Simulation summary

[HSE06+SOC] ordered CdTe0.25S0.75 in R3m: undoped conductivity over relaxation time (300 K) = 0.00097 ×10¹⁸ per Ω m s, undoped conductivity over relaxation time (600 K) = 0.079 ×10¹⁸ per Ω m s, undoped conductivity over relaxation time (900 K) = 0.41 ×10¹⁸ per Ω m s